First-principles data

ωB97M-V with measured sublimation enthalpies predicts that the reaction 2 MoOCl4(g) + 3/2 Si2H6(g) → Mo(s) + MoO2Cl2(g) + 3 SiCl2(g) + 9/2 H2(g) (remark: this method missed its lab check) has a ΔH(298 K) of reaction of -2.06 eV. ωB97M-V with measured sublimation enthalpies gives the reaction Ru(C6H6)(chd)(g) + 5 CH3CH2OH(g) → Ru(s) + 5 CH3CHO(g) + 6 C2H4(g) (chd: 1,3-cyclohexadiene) (remark: this method missed its lab check) a ΔH(298 K) of reaction of 3.80 eV.